Task: estimate the binary-encounter-Bethe (BEB) theory on G0W0 levels//ωB97X-D3(BJ) result for gaseous VH3 (name: vanadium trihydride) (remark: not checked against measurements).
Answer: kiz (Maxwellian, Te = 2 eV) 2.1e-16 m³/s, kiz (Maxwellian, Te = 3 eV) 1.7e-15 m³/s, kiz (Maxwellian, Te = 5 eV) 1e-14 m³/s and kiz (Maxwellian, Te = 10 eV) 4.8e-14 m³/s

Task: estimate the harmonic transition-state theory on optB88-vdW//rev-vdW-DF2 result for the reaction TiCpCl3* → TiCl3* + (Cp)* on Si-terminated C54-TiSi2(111) precovered with 17.6 Ti per nm² (lateral cell area: 1.36 nm²) (remark: the same calculation in rev-vdW-DF2 missed its lab check on clean surfaces' barriers; the program warned about an electronic state; an adsorbed state may be short-lived; it may split as it lands; DFT didn't follow the whole path; may be too fast, as any rise to the separated fragments isn't counted).
Answer: log10(k1/s⁻¹), forward step, T = 200 °C 6.4, log10(k1/s⁻¹), forward step, T = 300 °C 7.6 and log10(k1/s⁻¹), forward step, T = 400 °C 8.4

Task: estimate the ωB97M-V/SMD//B3LYP-D4 result for the breaking of the Si-N bond by H2PO4⁻(aq) in SiN_x modeled as the cluster Si(NH2)2(OH)-N(SiH3)2 (3 additional explicit water molecules, 1 M etchant, associative mechanism) (remark: this method missed its lab check; ωB97M-V's Si-N barriers are far below those from measured etch rates).
Answer: Gibbs free energy of activation ΔG‡ at 25 °C for the greatest climb from the reactants or any previously reached minimum 34.4 kJ mol⁻¹, log10 of the per-bond transition state theory rate in s⁻¹ at 25 °C in 1 M etchant 6.8 and dilute-limit log k at 25 °C (k = second-order Eyring rate constant per bond in M⁻¹ s⁻¹) 6.8

Q: What does rev-vdW-DF2 give for a bilayer of ZrSSe (S-Zr-Se from the bottom) on ZrSSe (Se-Zr-S from the bottom) sliding from AcB CaB to AcB AbC stacking (anion positions in capital letters, lowest atomic plane first) (remark: not checked against measurements; sensitive to the choice of valence shells)?
A: The shear-type domain boundary energy (Frenkel-Kontorova) is 0.605 eV/nm, the energy per unit length of a tensile strain soliton (FK model) is 0.955 eV/nm and the tensile domain wall width (Frenkel-Kontorova model) is 7.17 nm.

Task: estimate the PBEsol on HSE06 geometries result for a vanadium atom occupying a Ti lattice site in anatase TiO2 (I41/amd) (charge +2, spin 1/2, about C1 symmetry, nucleus: O with 3 Ti at 1.91 to 2.00 Å, 2.72 Å from the atom with the most spin, mean of 2 alike) (remark: a lower, rearranged state exists; the sign means little, as η is near 1).
Answer: ¹⁷O nuclear quadrupole coupling e²Qq/h -1.01 MHz

Q: What does HSE06 give for the Ga–Li complex (Ga_Si–Li_i) in quartz (SiO2) (P3221) (lowest-energy structure taken separately for each charge) (remark: not checked against measurements)?
A: The minimum principal component of the elastic dipole tensor for q = 0 (positive = expansive) is 1.2 eV, the second-largest principal component of the elastic dipole tensor for charge state 0 (positive if the defect expands the lattice) is 1.9 eV and the highest principal component of the elastic dipole tensor, P_max (charge state 0, positive for expansion of the host) is 6.3 eV.

Task: estimate the HSE06 on r²SCAN geometries result for the C vacancy at the C-core 90° Shockley partial in the basal plane of SiC (P63mc) (4H polytype, Burgers vector 1/3⟨1-100⟩, line along ⟨11-20⟩, glide plane (0001), core structure: glide set, with the single-period reconstruction, one defect per 12.3 Å of line) (remark: not checked against measurements).
Answer: most stable charge state at the dislocation core with the Fermi level at mid-gap 0.00 e, ground-state charge of the defect in bulk material away from the dislocation, EF at the middle of the band gap 2 e, charge transition level ε(+2/0) at the dislocation core, relative to the bulk VBM 0.65 eV, +2/+1 charge-state transition energy in the bulk crystal, away from the dislocation, referenced to the bulk valence band edge 1.67 eV, +1/0 charge-state transition energy in the bulk crystal, away from the dislocation, referenced to the bulk valence band edge 1.73 eV and 0/-1 charge-state transition energy in the bulk crystal, away from the dislocation, referenced to the bulk valence band edge 2.73 eV

Task: estimate the PBEsol result for the band of the scissor of PH2 bonded to Ge (one mode per cell) at the reacting site after the step PH3(g) → PH2* + H* (at two bonded surface atoms (bare Ge and bare Ge)) on Ge(110) surface with all other sites capped by H (A_cell = 1.4 nm²) (remark: not checked against measurements; another conformer than in r2SCAN+rVV10; the product may have lower forms).
Answer: infrared intensity per cell for polarization perpendicular to the surface 0.4 km/mol